When ScAl3O6 (space group R-3, No. 148) is calculated with DFT-PBEsol, the bulk modulus is 187 GPa.
We ran PET-OMat-S (machine-learned potential) on NbMo3Si3Ge (space group Pm, No. 6) and found that its bulk modulus is 183 GPa.
When InGa3Al2P6 (space group P-4m2) is calculated with PET-OMat-S (machine-learned potential), the bulk modulus is 75 GPa.
We ran SevenNet-l3i5 (machine-learned potential) on TlInSSe (space group R3m) and found that its bulk modulus is 43 GPa.
We ran PET-OMAD-S (machine-learned potential) on HfWTi2Si4 (space group Pm) and found that its bulk modulus is 165 GPa.
When Ni2GeTi (space group Pmmn, No. 59) is calculated with MACE-MPA-0 (machine-learned potential), the bulk modulus is 163 GPa.
When VMoGeSi3 (space group Amm2, No. 38) is calculated with PET-OMat-S (machine-learned potential), the bulk modulus is 172 GPa.
When Ba2AlTaO6 (barium aluminum tantalate) (space group P4/mmm, No. 123) is calculated with PET-OMat-S (machine-learned potential), the bulk modulus is 153 GPa.
We ran DFT-PBE on NaZnHBr2 (space group Pmmm) (at 5 GPa) and found that its bulk modulus is 55 GPa.
We ran GFN1-xTB (tight binding) on In3Ga2AlN6 (space group P3m1, No. 156) and found that its bulk modulus is 87 GPa.
We ran DFT-PBE on La2PbSnO6 (space group R-3, No. 148) and found that its bulk modulus is 85 GPa.
We ran r2SCAN+D3(BJ) on CuAu-ordered Ga2PAs (space group P-4m2, No. 115) and found that its bulk modulus is 80 GPa.
When Ga2AlAs3 (space group Imm2) is calculated with DFT-PBEsol, the bulk modulus is 70 GPa.
We ran PBE+D3 on rock-salt NaCl (space group Fm-3m) and found that its bulk modulus is 24 GPa. As measured, it has a bulk modulus of 25.3 GPa (300 K, adiabatic).
When zinc-blende cadmium(II) oxide is calculated with PBE+D4, the bulk modulus is 98 GPa. In the lab, CdO (monteponite, Fm-3m) shows a bulk modulus of 148 GPa (298 K, isothermal, K' fixed at 4).
We ran Stillinger-Weber (force field) on HgZnSe2 (space group P3m1, No. 156) and found that its bulk modulus is 59 GPa.
We ran MACE-MPA-0 (machine-learned potential) on MnPtAs (space group P4_2/mmc, No. 131) and found that its bulk modulus is 122 GPa.
When K4GeCS6 (space group P-62m, No. 189) is calculated with PET-MAD-S 1.6 (machine-learned potential), the bulk modulus is 22 GPa.
We ran DFT-PBEsol on WO2 (tungsten(IV) oxide) (space group Pa-3, No. 205) (at the lattice parameters of SnO2) and found that its bulk modulus is 205 GPa.
We ran MACE-MPA-0 (machine-learned potential) on Hf2ZrNb2N5 (space group R-3m, No. 166) and found that its bulk modulus is 283 GPa.
We ran SevenNet-l3i5 (machine-learned potential) on Ta2Nb2CrN5 (space group C2/m, No. 12) and found that its bulk modulus is 224 GPa.
When TiC (titanium monocarbide) (space group Fm-3m, No. 225) (at the lattice parameters of HfC) is calculated with DFT-PBE, the bulk modulus is 104 GPa. When unstrained TiC (cubic, Fm-3m) is measured, the bulk modulus is 242 GPa (polycrystal, 293 K).
When Ca2CuAsO4 (space group P4/mmm, No. 123) is calculated with MACE-MPA-0 (machine-learned potential), the bulk modulus is 99 GPa.
When SnPb3Se2Te2 (space group C2/m) is calculated with PET-OMAD-S (machine-learned potential), the bulk modulus is 44 GPa.
When SrAl2Ga2 (space group P-3m1, No. 164) is calculated with DFT-PBE, the bulk modulus is 42 GPa.
We ran rVV10 on GeCr2SiTe6 (space group R3, No. 146) and found that its bulk modulus is 32 GPa.
When NbWTe4 (space group P-6m2, No. 187) is calculated with vdW-DF, the bulk modulus is 33 GPa.
When Cu3TaAs2I2 (space group Cm, No. 8) is calculated with PET-OMat-S (machine-learned potential), the bulk modulus is 24 GPa.
We ran PET-OMAD-S (machine-learned potential) on phenacite-type germanium(IV) nitride and found that its bulk modulus is 184 GPa. Measurements on Ge3N4 (P63/m) find a bulk modulus of 218 GPa (β).
When α-elemental iron is calculated with DFT (LDA), the bulk modulus is 259 GPa. Measurements on it find a bulk modulus of 160 GPa (bcc).
When HfTi2VO8 (space group Pmmm, No. 47) is calculated with MACE-MPA-0 (machine-learned potential), the bulk modulus is 207 GPa.
When Au3Ag3Sn2 (space group Amm2, No. 38) is calculated with MACE-MPA-0 (machine-learned potential), the bulk modulus is 76 GPa.